PBEsol gives Mo2WTa3 [Cmmm] an atomic volume of 16 Å3/atom. HSE06 gives GaAlBAs3 [Imm2] an atomic volume of 20 Å3/atom. PET-OMat-S+D3(BJ) (machine-learned potential) gives InGa4P4As [R3m] an atomic volume of 22 Å3/atom. r2SCAN gives Sr4Ba5 [I4/mmm] an atomic volume of 61 Å3/atom. PBEsol gives WVTi [P4/nmm] an atomic volume of 15 Å3/atom. HSE06 predicts that SnPb4S4Te [I4mm] has an atomic volume of 29 Å3/atom. PBEsol gives Zn2Au2LaMg [P-3m1] an atomic volume of 20 Å3/atom. PET-OMAD-S (machine-learned potential) predicts that TaNb2Mo9 [Immm] has an atomic volume of 16 Å3/atom.